Within DFT (r2SCAN), the monoclinic iron germanide (010) surface (terminated by FeGe over FeGe) is found to have a work function Φ of 4.80 eV.
Within DFT (r2SCAN), the D03 Fe3Co (100) surface (Fm-3m, cubic) (terminated by 2 Fe over FeCo) is found to have a work function Φ of 3.71 eV.